First-principles data

Calculations on NaLiSO₄ (P6₃) with PBE yield a directional harmonic mean hole mass ⟨1/mh*⟩⁻¹ of 3.199 mₑ.
With SCAN, we obtain for Cd₅S₃SeTe (Imm2) (remark: doubtful) a directional harmonic mean hole mass ⟨1/mh*⟩⁻¹ of 0.300 mₑ.